Relaxed structures from a DFT study of acetylacetone (enol) adsorbed on hydroxylated MgO(111), with 13.1 bridging OH per nm²

They can include metastable forms and reference structures, such as a clean host or a free molecule. Learned potentials proposed many of the starting structures, and made any amorphous part.

A slab (C5H32Mg36O50), relaxed in r2SCAN+rVV10 with the first 36 atoms held:
123
Lattice="10.2758 0 0 -5.1379 8.8991 0 0 0 30" pbc="T T F"
H 0.854 1.482 5
H 5.992 1.482 5
H 3.423 2.966 5
H 8.561 2.966 5
H 0.854 4.449 5
H 5.992 4.449 5
H -1.714 5.932 5
H 3.423 5.932 5
H 0.854 7.415 5
H 5.992 7.415 5
H -1.714 8.898 5
H 3.424 8.898 5
O 0.855 1.48 5.954
O 5.993 1.48 5.954
O 3.424 2.963 5.954
O 8.562 2.963 5.954
O 0.855 4.446 5.954
O 5.993 4.446 5.954
O -1.714 5.929 5.954
O 3.424 5.929 5.954
O 0.855 7.412 5.954
O 5.993 7.412 5.954
O -1.714 8.896 5.954
O 3.424 8.896 5.954
Mg 2.567 1.48 7.016
Mg 7.705 1.48 7.016
Mg -0.002 2.963 7.016
Mg 5.136 2.963 7.016
Mg 2.567 4.446 7.016
Mg 7.705 4.446 7.016
Mg -0.002 5.93 7.016
Mg 5.136 5.93 7.016
Mg -2.57 7.413 7.016
Mg 2.567 7.413 7.016
Mg -0.002 8.896 7.016
Mg 5.136 8.896 7.016
O 4.28 1.479 8.238
O 9.418 1.481 8.236
O 1.71 2.963 8.237
O 6.848 2.961 8.234
O -0.857 4.445 8.232
O 4.28 4.446 8.233
O 1.712 5.93 8.235
O 6.848 5.93 8.23
O -0.857 7.416 8.235
O 4.28 7.414 8.234
O -3.427 8.898 8.235
O 1.709 8.897 8.238
Mg 8.562 2.962 9.445
Mg 0.855 4.446 9.446
Mg 5.991 4.447 9.44
Mg -1.714 5.93 9.442
Mg 3.426 5.93 9.444
Mg 0.854 7.416 9.449
Mg 5.992 7.414 9.442
Mg -1.713 8.898 9.45
Mg 0.853 1.482 9.45
Mg 5.991 1.479 9.452
Mg 3.425 2.963 9.451
Mg 3.423 8.898 9.451
O 7.702 4.445 10.641
O -0.006 5.929 10.649
O -2.572 7.412 10.648
O 5.136 0.001 10.681
O 2.569 1.482 10.662
O 7.708 1.48 10.662
O -0.003 2.964 10.674
O 5.134 2.965 10.661
O 2.572 4.447 10.657
O 5.136 5.931 10.657
O 2.569 7.416 10.658
O 5.135 8.898 10.661
Mg 6.849 2.968 11.85
Mg 1.714 5.932 11.849
Mg 4.275 1.479 11.905
Mg 9.415 1.486 11.9
Mg 1.714 2.966 11.887
Mg 4.285 4.448 11.885
Mg -0.861 4.451 11.874
Mg 6.848 5.93 11.858
Mg -0.864 7.409 11.886
Mg 4.283 7.415 11.88
Mg -3.428 8.896 11.858
Mg 1.713 8.896 11.899
O 0.859 1.478 12.946
O 3.423 2.971 12.949
O 6.003 4.446 12.942
O 0.857 4.46 12.931
O -1.722 5.927 12.926
O 3.418 5.931 12.939
O -4.276 7.414 12.938
O 0.857 7.402 12.932
O 3.427 8.895 12.949
O 5.998 1.491 12.951
O 8.548 2.974 12.951
O -1.726 8.892 12.953
H 8.566 0.005 13.902
H 0.906 1.399 13.895
H 6.109 1.665 13.882
H 3.442 2.93 13.902
H 8.395 3.095 13.886
H 6.065 4.481 13.894
H 0.974 4.573 13.87
H -1.838 5.78 13.861
H 3.48 5.937 13.891
H 0.853 7.211 13.866
H -4.243 7.408 13.892
H -1.927 8.728 13.872
H 5.113 0.127 14.9
H -0.08 3.197 15.072
O -2.033 4.956 15.918
H -2.28 6.447 15.904
O -1.973 7.43 15.901
C 0.033 8.668 15.937
C -0.663 7.363 16.006
C -0.085 3.609 16.089
C -0.779 4.937 16.051
C -0.027 6.145 16.118
H 1.048 6.114 16.224
H 1.081 8.58 16.22
H 0.943 3.687 16.439
H 4.67 0.499 16.575
H -0.647 2.922 16.722

A slab (C5H32Mg36O50), relaxed in r2SCAN+rVV10 with the first 36 atoms held:
123
Lattice="10.2758 0 0 -5.1379 8.8991 0 0 0 30" pbc="T T F"
H 0.854 1.482 5
H 5.992 1.482 5
H 3.423 2.966 5
H 8.561 2.966 5
H 0.854 4.449 5
H 5.992 4.449 5
H -1.714 5.932 5
H 3.423 5.932 5
H 0.854 7.415 5
H 5.992 7.415 5
H -1.714 8.898 5
H 3.424 8.898 5
O 0.855 1.48 5.954
O 5.993 1.48 5.954
O 3.424 2.963 5.954
O 8.562 2.963 5.954
O 0.855 4.446 5.954
O 5.993 4.446 5.954
O -1.714 5.929 5.954
O 3.424 5.929 5.954
O 0.855 7.412 5.954
O 5.993 7.412 5.954
O -1.714 8.896 5.954
O 3.424 8.896 5.954
Mg 2.567 1.48 7.016
Mg 7.705 1.48 7.016
Mg -0.002 2.963 7.016
Mg 5.136 2.963 7.016
Mg 2.567 4.446 7.016
Mg 7.705 4.446 7.016
Mg -0.002 5.93 7.016
Mg 5.136 5.93 7.016
Mg -2.57 7.413 7.016
Mg 2.567 7.413 7.016
Mg -0.002 8.896 7.016
Mg 5.136 8.896 7.016
O 4.28 1.48 8.235
O 9.416 1.479 8.237
O 1.711 2.963 8.232
O 6.848 2.962 8.235
O -0.858 4.446 8.233
O 4.28 4.447 8.237
O 1.712 5.931 8.235
O 6.848 5.929 8.234
O -0.857 7.413 8.23
O 4.279 7.414 8.235
O -3.428 8.896 8.235
O 1.712 8.897 8.239
Mg 0.854 1.481 9.444
Mg 3.423 2.963 9.445
Mg 8.557 2.963 9.448
Mg 0.857 4.446 9.442
Mg 5.993 4.445 9.449
Mg -1.715 5.931 9.441
Mg 0.854 7.413 9.447
Mg 5.989 7.412 9.448
Mg -1.712 8.893 9.443
Mg 5.994 1.483 9.451
Mg 3.425 5.934 9.451
Mg 3.424 8.895 9.454
O -2.564 7.41 10.65
O 2.568 1.479 10.654
O 7.7 1.489 10.674
O 0.002 2.962 10.652
O 5.137 2.962 10.663
O 2.566 4.444 10.657
O 7.701 4.444 10.655
O 0 5.929 10.651
O 5.133 5.938 10.662
O 2.57 7.415 10.67
O -0.004 8.892 10.658
O 5.132 8.896 10.665
Mg -0.859 4.45 11.847
Mg -0.854 1.485 11.877
Mg 4.278 1.478 11.866
Mg 1.711 2.964 11.882
Mg 6.848 2.966 11.914
Mg 4.281 4.446 11.866
Mg -3.423 5.93 11.87
Mg 1.71 5.928 11.873
Mg -0.86 7.406 11.885
Mg 4.287 7.417 11.917
Mg -3.424 8.896 11.856
Mg 1.71 8.892 11.875
O 3.424 -0.001 12.943
O 0.86 1.477 12.937
O -1.699 2.968 12.949
O 3.429 2.963 12.937
O 0.847 4.448 12.939
O 5.99 4.453 12.933
O -1.713 5.924 12.938
O 3.422 5.919 12.943
O -4.265 7.416 12.943
O 0.857 7.412 12.942
O 8.56 0.006 12.956
O 5.99 1.467 12.956
H 8.447 0.202 13.882
H 5.776 1.314 13.872
H 0.861 1.434 13.89
H 3.404 2.941 13.89
H -1.532 3.135 13.873
H 0.793 4.462 13.892
H 5.86 4.587 13.87
H -1.706 5.76 13.88
H 3.355 5.847 13.891
H 0.822 7.357 13.894
H -3.991 7.483 13.855
H -1.782 8.836 13.893
H 7.055 2.522 14.983
H 4.333 7.511 15.033
O -2.135 4.975 15.927
H -2.678 6.38 15.913
O -3.439 7.075 15.934
C 7.121 2.83 16.036
C 7.074 4.324 16.066
C 5.742 6.355 16.077
C 4.482 7.133 16.053
C 5.813 4.986 16.182
H 4.906 4.411 16.301
H 3.627 6.521 16.337
H 8.073 2.478 16.433
H 6.29 2.381 16.578
H 4.559 7.994 16.72

A slab (C5H32Mg36O50), relaxed in r2SCAN+rVV10 with the first 36 atoms held:
123
Lattice="10.2758 0 0 -5.1379 8.8991 0 0 0 30" pbc="T T F"
H 0.854 1.482 5
H 5.992 1.482 5
H 3.423 2.966 5
H 8.561 2.966 5
H 0.854 4.449 5
H 5.992 4.449 5
H -1.714 5.932 5
H 3.423 5.932 5
H 0.854 7.415 5
H 5.992 7.415 5
H -1.714 8.898 5
H 3.424 8.898 5
O 0.855 1.48 5.954
O 5.993 1.48 5.954
O 3.424 2.963 5.954
O 8.562 2.963 5.954
O 0.855 4.446 5.954
O 5.993 4.446 5.954
O -1.714 5.929 5.954
O 3.424 5.929 5.954
O 0.855 7.412 5.954
O 5.993 7.412 5.954
O -1.714 8.896 5.954
O 3.424 8.896 5.954
Mg 2.567 1.48 7.016
Mg 7.705 1.48 7.016
Mg -0.002 2.963 7.016
Mg 5.136 2.963 7.016
Mg 2.567 4.446 7.016
Mg 7.705 4.446 7.016
Mg -0.002 5.93 7.016
Mg 5.136 5.93 7.016
Mg -2.57 7.413 7.016
Mg 2.567 7.413 7.016
Mg -0.002 8.896 7.016
Mg 5.136 8.896 7.016
O 4.28 1.481 8.236
O 9.418 1.482 8.237
O 1.708 2.963 8.236
O 6.848 2.963 8.238
O -0.859 4.445 8.236
O 4.281 4.444 8.234
O 1.71 5.93 8.232
O 6.849 5.929 8.233
O -0.859 7.414 8.232
O 4.279 7.414 8.232
O -3.428 8.896 8.234
O 1.71 8.897 8.235
Mg 5.992 1.48 9.449
Mg 3.422 2.962 9.449
Mg 0.852 4.447 9.447
Mg 5.992 4.447 9.447
Mg -1.714 5.929 9.446
Mg 3.425 5.929 9.441
Mg 0.852 7.412 9.442
Mg 5.991 7.413 9.444
Mg -1.715 8.896 9.447
Mg 3.425 8.897 9.447
Mg 0.853 1.48 9.451
Mg 8.56 2.963 9.453
O 2.567 4.448 10.649
O 5.135 5.932 10.648
O 2.566 1.477 10.656
O 7.705 1.479 10.662
O -0.006 2.965 10.678
O 5.138 2.961 10.674
O 7.703 4.447 10.662
O -0.006 5.933 10.652
O -2.572 7.413 10.658
O 2.567 7.411 10.653
O -0.003 8.893 10.659
O 5.134 8.896 10.66
Mg 4.277 1.478 11.886
Mg 9.415 1.479 11.896
Mg 1.71 2.971 11.878
Mg 6.845 2.966 11.885
Mg -0.86 4.451 11.89
Mg 4.276 4.451 11.877
Mg 1.716 5.931 11.86
Mg 6.849 5.933 11.866
Mg -0.857 7.412 11.877
Mg 4.278 7.409 11.873
Mg -3.427 8.893 11.873
Mg 1.713 8.89 11.863
O 0.864 1.478 12.94
O 5.998 1.474 12.949
O 3.426 2.965 12.931
O 0.855 4.456 12.938
O 5.993 4.459 12.945
O -1.718 5.935 12.943
O 3.42 5.934 12.941
O 0.854 7.413 12.941
O 5.989 7.411 12.942
O -1.716 8.896 12.944
O 3.419 8.894 12.943
O 8.559 2.966 12.957
H 6.021 1.234 13.872
H 0.891 1.397 13.889
H 3.225 2.921 13.863
H 8.324 2.969 13.882
H 0.898 4.715 13.855
H 5.929 4.654 13.876
H -1.706 5.931 13.897
H 3.529 5.862 13.887
H 0.899 7.33 13.891
H 5.961 7.379 13.895
H -1.714 8.849 13.896
H 3.43 8.814 13.893
H 5.449 2.908 14.935
H -0.143 3.024 14.954
C 0.206 2.981 15.995
C 5.246 3.106 15.997
O 1.436 4.994 15.956
O 3.905 5.069 15.966
H 2.421 5.303 15.954
C 1.508 3.682 16.065
C 3.932 3.816 16.066
C 2.728 3.054 16.165
H 0.294 1.938 16.297
H 2.77 1.978 16.254
H 6.039 3.744 16.384
H 5.228 2.153 16.525
H -0.531 3.488 16.619

A slab (C5H32Mg36O50), relaxed in r2SCAN+rVV10 with the first 36 atoms held:
123
Lattice="10.2758 0 0 -5.1379 8.8991 0 0 0 30" pbc="T T F"
H 0.854 1.482 5
H 5.992 1.482 5
H 3.423 2.966 5
H 8.561 2.966 5
H 0.854 4.449 5
H 5.992 4.449 5
H -1.714 5.932 5
H 3.423 5.932 5
H 0.854 7.415 5
H 5.992 7.415 5
H -1.714 8.898 5
H 3.424 8.898 5
O 0.855 1.48 5.954
O 5.993 1.48 5.954
O 3.424 2.963 5.954
O 8.562 2.963 5.954
O 0.855 4.446 5.954
O 5.993 4.446 5.954
O -1.714 5.929 5.954
O 3.424 5.929 5.954
O 0.855 7.412 5.954
O 5.993 7.412 5.954
O -1.714 8.896 5.954
O 3.424 8.896 5.954
Mg 2.567 1.48 7.016
Mg 7.705 1.48 7.016
Mg -0.002 2.963 7.016
Mg 5.136 2.963 7.016
Mg 2.567 4.446 7.016
Mg 7.705 4.446 7.016
Mg -0.002 5.93 7.016
Mg 5.136 5.93 7.016
Mg -2.57 7.413 7.016
Mg 2.567 7.413 7.016
Mg -0.002 8.896 7.016
Mg 5.136 8.896 7.016
O 4.278 1.482 8.232
O 9.419 1.48 8.237
O 1.709 2.962 8.235
O 6.849 2.965 8.235
O -0.859 4.446 8.236
O 4.281 4.447 8.235
O 1.71 5.929 8.234
O 6.849 5.928 8.237
O -0.859 7.412 8.232
O 4.281 7.413 8.235
O -3.429 8.896 8.236
O 1.711 8.895 8.232
Mg 5.991 1.482 9.44
Mg 3.422 2.963 9.446
Mg 5.994 4.448 9.45
Mg -1.714 5.928 9.45
Mg 3.426 5.929 9.447
Mg 0.854 7.411 9.439
Mg -1.717 8.896 9.443
Mg 3.426 8.894 9.445
Mg 0.853 1.48 9.45
Mg 8.562 2.966 9.452
Mg 0.852 4.444 9.45
Mg 5.99 7.412 9.452
O 5.132 -0.001 10.643
O 7.702 1.48 10.648
O 2.566 1.478 10.661
O -0.005 2.966 10.671
O 5.138 2.961 10.659
O -2.565 4.448 10.673
O 2.569 4.44 10.652
O -0.002 5.929 10.659
O 5.136 5.931 10.667
O -2.573 7.416 10.654
O 2.573 7.409 10.654
O 5.13 8.893 10.669
Mg 1.708 8.894 11.842
Mg 4.281 1.476 11.875
Mg 9.415 1.478 11.874
Mg 1.711 2.961 11.883
Mg 6.845 2.959 11.878
Mg 4.281 4.443 11.872
Mg -0.859 4.451 11.914
Mg 1.708 5.931 11.862
Mg 6.85 5.931 11.883
Mg -0.857 7.413 11.86
Mg 4.274 7.413 11.906
Mg -3.427 8.895 11.88
O 8.546 0.005 12.95
O 0.853 1.477 12.939
O 5.997 1.468 12.941
O 3.425 2.963 12.943
O 0.865 4.447 12.939
O 5.988 4.443 12.939
O 3.412 5.918 12.94
O 0.852 7.415 12.913
O -1.711 8.89 12.942
O 8.554 2.953 12.953
O -1.721 5.94 12.955
O 5.994 7.412 12.951
H 0.918 7.58 13.849
H 8.362 0.083 13.883
H 6 1.388 13.893
H 0.826 1.475 13.893
H 8.465 2.788 13.888
H 3.472 2.894 13.893
H 6.038 4.45 13.891
H 1 4.541 13.878
H 3.352 5.745 13.875
H -1.684 6.192 13.875
H -4.202 7.425 13.902
H -1.694 8.871 13.896
H -1.038 4.417 14.999
H 4.034 7.35 15.069
O -0.579 6.906 15.908
H 0.112 7.667 15.892
O 1.527 8.206 15.9
C -0.638 4.551 16.012
C 0.141 5.811 16.035
C 1.514 5.879 16.14
C 2.177 7.138 16.053
C 3.672 7.208 16.095
H -0.019 3.692 16.263
H 2.083 4.968 16.264
H 4.122 6.302 16.5
H -1.482 4.619 16.7
H 3.982 8.077 16.676

A slab (C5H32Mg36O50), relaxed in r2SCAN+rVV10 with the first 36 atoms held:
123
Lattice="10.2758 0 0 -5.1379 8.8991 0 0 0 30" pbc="T T F"
H 0.854 1.482 5
H 5.992 1.482 5
H 3.423 2.966 5
H 8.561 2.966 5
H 0.854 4.449 5
H 5.992 4.449 5
H -1.714 5.932 5
H 3.423 5.932 5
H 0.854 7.415 5
H 5.992 7.415 5
H -1.714 8.898 5
H 3.424 8.898 5
O 0.855 1.48 5.954
O 5.993 1.48 5.954
O 3.424 2.963 5.954
O 8.562 2.963 5.954
O 0.855 4.446 5.954
O 5.993 4.446 5.954
O -1.714 5.929 5.954
O 3.424 5.929 5.954
O 0.855 7.412 5.954
O 5.993 7.412 5.954
O -1.714 8.896 5.954
O 3.424 8.896 5.954
Mg 2.567 1.48 7.016
Mg 7.705 1.48 7.016
Mg -0.002 2.963 7.016
Mg 5.136 2.963 7.016
Mg 2.567 4.446 7.016
Mg 7.705 4.446 7.016
Mg -0.002 5.93 7.016
Mg 5.136 5.93 7.016
Mg -2.57 7.413 7.016
Mg 2.567 7.413 7.016
Mg -0.002 8.896 7.016
Mg 5.136 8.896 7.016
O 4.281 1.481 8.236
O 9.419 1.479 8.236
O 1.711 2.961 8.234
O 6.851 2.965 8.238
O -0.858 4.446 8.235
O 4.279 4.445 8.229
O 1.707 5.93 8.236
O 6.851 5.93 8.235
O -0.858 7.414 8.235
O 4.278 7.416 8.229
O -3.425 8.894 8.238
O 1.711 8.898 8.235
Mg 3.424 0.005 9.448
Mg 8.562 2.955 9.448
Mg 0.859 4.441 9.446
Mg 5.984 4.437 9.436
Mg -1.708 5.929 9.434
Mg 3.422 5.93 9.444
Mg 0.858 7.418 9.446
Mg 5.984 7.422 9.435
Mg 0.856 1.479 9.458
Mg 5.995 1.481 9.458
Mg 3.423 2.962 9.455
Mg 3.423 8.897 9.456
O 5.125 5.933 10.626
O 2.57 1.475 10.667
O 7.708 1.484 10.667
O 0.001 2.96 10.653
O 5.142 2.966 10.663
O 2.568 4.445 10.651
O -2.558 4.463 10.668
O -0.025 5.932 10.67
O -2.562 7.396 10.671
O 2.566 7.414 10.656
O 0 8.898 10.656
O 5.142 8.89 10.666
Mg -0.846 4.411 11.847
Mg 6.801 5.928 11.77
Mg -0.85 7.446 11.848
Mg 4.28 1.482 11.899
Mg 9.414 1.48 11.9
Mg 1.714 2.966 11.9
Mg 6.848 2.962 11.911
Mg 4.284 4.446 11.888
Mg 1.72 5.93 11.866
Mg 4.288 7.412 11.893
Mg -3.43 8.896 11.908
Mg 1.712 8.887 11.902
O 0.853 1.48 12.945
O 5.992 1.474 12.946
O -1.71 2.98 12.945
O 3.429 2.968 12.944
O 0.843 4.457 12.912
O 6.02 4.482 12.903
O 3.426 5.929 12.934
O -4.239 7.367 12.927
O 0.831 7.391 12.933
O -1.711 8.881 12.937
O 3.429 8.887 12.946
O -1.623 5.925 13.203
H 6.062 4.708 13.835
H 0.841 1.5 13.899
H 6.01 1.464 13.9
H 3.443 2.973 13.898
H -1.659 3.06 13.898
H 0.848 4.635 13.853
H -2.338 5.841 13.922
H -0.873 5.941 13.879
H 3.41 5.932 13.889
H 6.042 7.24 13.876
H 0.849 7.299 13.886
H -1.686 8.795 13.888
H 3.433 8.894 13.9
O -3.146 5.609 15.219
O -0.092 5.822 15.267
H 5.709 3.439 15.747
H 1.637 3.955 15.999
C 7.443 4.655 15.987
C -0.297 4.861 16.058
C -1.534 4.249 16.354
C 6.281 3.881 16.57
C 0.931 4.314 16.755
H -1.487 3.419 17.047
H 5.612 4.575 17.083
H 6.583 3.093 17.257
H 1.427 5.129 17.286
H 0.715 3.507 17.452

A slab (C5H32Mg36O50), relaxed in r2SCAN+rVV10 with the first 36 atoms held:
123
Lattice="10.2758 0 0 -5.1379 8.8991 0 0 0 30" pbc="T T F"
H 0.854 1.482 5
H 5.992 1.482 5
H 3.423 2.966 5
H 8.561 2.966 5
H 0.854 4.449 5
H 5.992 4.449 5
H -1.714 5.932 5
H 3.423 5.932 5
H 0.854 7.415 5
H 5.992 7.415 5
H -1.714 8.898 5
H 3.424 8.898 5
O 0.855 1.48 5.954
O 5.993 1.48 5.954
O 3.424 2.963 5.954
O 8.562 2.963 5.954
O 0.855 4.446 5.954
O 5.993 4.446 5.954
O -1.714 5.929 5.954
O 3.424 5.929 5.954
O 0.855 7.412 5.954
O 5.993 7.412 5.954
O -1.714 8.896 5.954
O 3.424 8.896 5.954
Mg 2.567 1.48 7.016
Mg 7.705 1.48 7.016
Mg -0.002 2.963 7.016
Mg 5.136 2.963 7.016
Mg 2.567 4.446 7.016
Mg 7.705 4.446 7.016
Mg -0.002 5.93 7.016
Mg 5.136 5.93 7.016
Mg -2.57 7.413 7.016
Mg 2.567 7.413 7.016
Mg -0.002 8.896 7.016
Mg 5.136 8.896 7.016
O 4.278 1.479 8.234
O 9.419 1.48 8.235
O 1.711 2.964 8.236
O 6.851 2.96 8.236
O -0.856 4.447 8.235
O 4.279 4.445 8.229
O -3.424 5.929 8.23
O 1.712 5.932 8.237
O -0.86 7.413 8.236
O 4.279 7.414 8.234
O -3.43 8.896 8.238
O 1.71 8.896 8.235
Mg 8.559 0.003 9.434
Mg 0.861 1.484 9.449
Mg 5.986 1.482 9.446
Mg -1.711 2.969 9.447
Mg 5.994 4.445 9.444
Mg 3.42 5.917 9.435
Mg -4.27 7.41 9.435
Mg 0.847 7.409 9.447
Mg 3.423 2.962 9.455
Mg 0.854 4.449 9.458
Mg -1.713 5.929 9.457
Mg -1.716 8.897 9.458
O 5.144 5.921 10.626
O 2.562 1.48 10.667
O 7.72 1.461 10.67
O 0 2.966 10.657
O 5.135 2.963 10.651
O 7.707 4.445 10.657
O 2.568 4.453 10.663
O 0.001 5.934 10.667
O -2.578 7.414 10.665
O 2.575 7.431 10.667
O -0.005 8.895 10.653
O 5.117 8.896 10.67
Mg 4.302 7.37 11.769
Mg 1.675 8.887 11.844
Mg -0.833 1.505 11.851
Mg 4.282 1.483 11.902
Mg 1.713 2.964 11.9
Mg 6.844 2.971 11.867
Mg -0.866 4.444 11.904
Mg 4.278 4.449 11.887
Mg 1.71 5.928 11.909
Mg 6.845 5.937 11.894
Mg -0.856 7.409 11.902
Mg -3.425 8.893 11.907
O 0.842 1.475 12.938
O 6.011 1.474 12.912
O 8.553 2.933 12.936
O 3.427 2.971 12.944
O 0.851 4.444 12.946
O 5.99 4.45 12.934
O -1.724 5.93 12.947
O 3.44 5.972 12.905
O 0.87 7.425 12.945
O 5.932 7.428 12.924
O -1.713 8.894 12.945
O 8.524 0.077 13.202
H 3.632 6.115 13.833
H 8.11 0.705 13.874
H 0.76 1.447 13.889
H 6.169 1.563 13.853
H 8.477 2.905 13.89
H 3.429 2.979 13.899
H 6.004 4.43 13.889
H 0.851 4.46 13.9
H -1.723 5.939 13.901
H 5.808 7.365 13.872
H 0.933 7.483 13.898
H 3.73 8.346 13.924
H -1.698 8.885 13.899
O 4.024 7.555 15.213
O 7.561 1.271 15.266
H 5.014 1.541 15.945
H 3.113 5.149 15.891
C 3.097 7.278 16.028
C 6.899 0.546 16.058
C 2.007 8.094 16.386
C 5.713 1.214 16.721
C 3.188 5.912 16.672
H 4.173 5.802 17.13
H 1.319 7.659 17.1
H 6.056 2.114 17.235
H 5.188 0.572 17.426
H 2.417 5.732 17.419

A slab (C5H32Mg36O50), relaxed in r2SCAN+rVV10 with the first 36 atoms held:
123
Lattice="10.2758 0 0 -5.1379 8.8991 0 0 0 30" pbc="T T F"
H 0.854 1.482 5
H 5.992 1.482 5
H 3.423 2.966 5
H 8.561 2.966 5
H 0.854 4.449 5
H 5.992 4.449 5
H -1.714 5.932 5
H 3.423 5.932 5
H 0.854 7.415 5
H 5.992 7.415 5
H -1.714 8.898 5
H 3.424 8.898 5
O 0.855 1.48 5.954
O 5.993 1.48 5.954
O 3.424 2.963 5.954
O 8.562 2.963 5.954
O 0.855 4.446 5.954
O 5.993 4.446 5.954
O -1.714 5.929 5.954
O 3.424 5.929 5.954
O 0.855 7.412 5.954
O 5.993 7.412 5.954
O -1.714 8.896 5.954
O 3.424 8.896 5.954
Mg 2.567 1.48 7.016
Mg 7.705 1.48 7.016
Mg -0.002 2.963 7.016
Mg 5.136 2.963 7.016
Mg 2.567 4.446 7.016
Mg 7.705 4.446 7.016
Mg -0.002 5.93 7.016
Mg 5.136 5.93 7.016
Mg -2.57 7.413 7.016
Mg 2.567 7.413 7.016
Mg -0.002 8.896 7.016
Mg 5.136 8.896 7.016
O 4.277 1.48 8.238
O 9.417 1.48 8.235
O 1.71 2.962 8.234
O 6.847 2.963 8.236
O -0.857 4.444 8.237
O 4.283 4.447 8.23
O 1.71 5.932 8.229
O 6.851 5.929 8.235
O -0.858 7.412 8.236
O 4.282 7.417 8.236
O -3.426 8.896 8.235
O 1.709 8.897 8.234
Mg 0.852 1.474 9.434
Mg 3.437 2.967 9.435
Mg 8.554 2.967 9.447
Mg 0.85 4.459 9.435
Mg 3.425 5.932 9.444
Mg 5.996 7.407 9.447
Mg -1.708 8.892 9.449
Mg 3.417 8.895 9.446
Mg 5.991 1.479 9.458
Mg 5.994 4.447 9.457
Mg -1.715 5.928 9.458
Mg 0.854 7.415 9.454
O 2.576 4.455 10.626
O 0.013 0.016 10.671
O 2.548 1.481 10.671
O 7.701 1.481 10.653
O 0.006 2.945 10.667
O 5.129 2.962 10.665
O 7.708 4.442 10.667
O -0.001 5.924 10.663
O 5.138 5.931 10.657
O -2.569 7.41 10.658
O 2.566 7.413 10.651
O -0.007 8.897 10.667
Mg 9.381 1.49 11.844
Mg 1.733 3.006 11.768
Mg 4.282 1.483 11.907
Mg 6.851 2.967 11.902
Mg -0.859 4.449 11.908
Mg 4.276 4.44 11.894
Mg 1.709 5.928 11.886
Mg 6.841 5.933 11.904
Mg -0.856 7.412 11.9
Mg 4.275 7.406 11.867
Mg -3.402 8.872 11.852
Mg 1.713 8.893 11.901
O 3.411 0.002 12.938
O 8.579 0.003 12.911
O 5.994 1.482 12.945
O 3.362 2.948 12.924
O -1.699 2.952 12.944
O 0.871 4.405 12.904
O 5.983 4.446 12.947
O -1.718 5.932 12.946
O 3.421 5.926 12.934
O -4.292 7.443 12.937
O 0.858 7.405 12.944
O 0.816 1.4 13.203
H 1.066 4.262 13.831
H 3.33 0.031 13.889
H 0.399 0.776 13.876
H 6.011 1.492 13.899
H 1.159 2.032 13.925
H -1.634 2.895 13.898
H 3.239 3.013 13.872
H 5.985 4.437 13.901
H -1.717 5.915 13.9
H 3.434 5.947 13.889
H 0.863 7.398 13.898
H 5.909 7.47 13.89
H 3.6 8.813 13.852
O 1.446 2.829 15.213
O 10.114 0.218 15.268
H 0.516 5.244 15.853
H 2.414 8.872 15.916
C 9.444 0.951 16.046
C 0.509 3.116 16.013
C -0.587 2.304 16.367
C 0.591 4.489 16.643
C 8.248 0.292 16.699
H -1.282 2.747 17.068
H 1.574 4.609 17.103
H 3.441 8.287 17.214
H 7.722 0.937 17.4
H -0.183 4.675 17.385
